* Sc2Se3 in C2/c, #15, neutral Sc vacancy (site 1 of 2), 30-atom supercell, Se-rich conditions: PET-OMat-S (machine-learned potential) defect formation energy 2.2 eV
* GaPt12Y3 in P4/mmm, #123, neutral Pt vacancy (site 1 of 5), 32-atom supercell, elemental reference states: r2SCAN defect formation energy 1.7 eV